DFT results

We ran r²SCAN+rVV10 on single In atom on suspended 1H-MoS₂ monolayer with a nearest opposite-face pair of S vacancies at 4% biaxial tension (remark: this method missed its lab check; the saddle is unconfirmed) and found that its energy at the penetration transition state, referenced to the free atom is -1.26 eV, its energy change on moving one In atom from the bulk to the transition state for crossing the sheet is 1.38 eV and its saddle-point energy for permeation through the sheet, relative to an adatom on the pristine sheet is 0.76 eV.

When one niobium atom on an unsupported 1T-PtSe₂ monolayer with two selenium vacancies, one on each side, at the closest possible distance is calculated with rev-vdW-DF2 on r²SCAN+rVV10 geometries (remark: the same calculation in r2SCAN+rVV10 missed its lab check; may not be converged), the energy at the penetration transition state, referenced to the free atom is -6.26 eV.

We ran rev-vdW-DF2 on r²SCAN+rVV10 geometries on Zr (single atom) / free-standing pristine 1L InSe (remark: the same calculation in r2SCAN+rVV10 missed its lab check; may not be converged; the highest hop lies on one face, not in the crossing) and found that its energy at the penetration transition state, referenced to the free atom is -2.57 eV.

We ran RPBE on r²SCAN+rVV10 geometries on one yttrium atom on an unsupported 1T-HfSe₂ monolayer with two selenium vacancies, one on each side, at the closest possible distance (remark: the same calculation in r2SCAN+rVV10 missed its lab check; may not be converged; the empty opening is metastable) and found that its energy at the penetration transition state, referenced to the free atom is -2.56 eV and its saddle-point energy for permeation through the sheet, relative to an adatom on the pristine sheet is 1.18 eV.

We ran HSE06+rVV10 on r²SCAN+rVV10 geometries on single Na atom on suspended 1H-MoS₂ monolayer with a nearest opposite-face pair of S vacancies at 6% biaxial tension (remark: the same calculation in r2SCAN+rVV10 missed its lab check; the highest hop lies on one face, not in the crossing) and found that its energy at the penetration transition state, referenced to the free atom is -2.88 eV and its saddle-point energy for permeation through the sheet, relative to an adatom on the pristine sheet is -0.32 eV.

When a defect-free freestanding 1H-WS₂ monolayer with one P atom on it is calculated with rev-vdW-DF2 on r²SCAN+rVV10 geometries (remark: r2SCAN+rVV10 missed the one such barrier measured; partly strain, at r2SCAN+rVV10's lattice constant), the ETS for permeation (relative to the free atom) is 3.07 eV.

We ran r²SCAN+rVV10 on one S atom on free-standing monolayer 1H-WS2 with one S vacancy in the upper face (remark: r2SCAN+rVV10 missed the one such barrier measured; bonds of the sheet break open; the guest pulls one of the sheet's atoms from its place; changing places with one of the sheet's atoms may be far easier) and found that its ETS for permeation (relative to the free atom) is 1.21 eV and its saddle-point energy for passage through the sheet, relative to the pristine-sheet adatom is 3.05 eV.

We ran HSE06+rVV10 on r²SCAN+rVV10 geometries on one Sc adatom on free-standing monolayer 1T-PtSe₂ with one Pt vacancy (remark: the same calculation in r2SCAN+rVV10 missed its lab check; may not be converged; the atom pulls one of the sheet's from its place) and found that its energy at the penetration transition state, referenced to the free atom is -5.71 eV and its saddle-point energy for permeation through the sheet, relative to an adatom on the pristine sheet is -1.44 eV.